Simulation summary

We ran HSE06 hybrid DFT on N_O in ferroelectric orthorhombic hafnium(IV) oxide (charge +2, spin 1/2, on the O site with 3 Hf at a mean 2.10 Å, about C1 symmetry) (remark: the electron may be partly the host's own) and found that its net spin on all the Hf atoms is 0.01 electrons, its net spin on all the N atoms is 0.76 electrons and its net spin on all the O atoms is 0.23 electrons.